Calculated properties

| Crystal | Case | Functional | Remark | Binding energy of the Cu 2p3/2 photoemission line (zero at the Fermi level, calibrated using one measured line) [eV] | Cu 2p3/2 core-level shift with respect to the substrate line [eV] |
|---|---|---|---|---|---|
| bare Cu(111) surface | surface Cu atom (bonded to 9 Cu, and to Cl and W of the adsorbate; 0.1 Å above the adsorbate-free surface's top heavy atom; one of 3 alike) beside the adsorbed product of the step WCl5 → WCl4* + Cl*, at a coverage of 1.14/nm² | PBEsol ΔSCF on r²SCAN+rVV10 geometries | its lab check passed, but had no case like this; may be in another magnetic state; the product may have lower forms | 932.52 | -0.29 |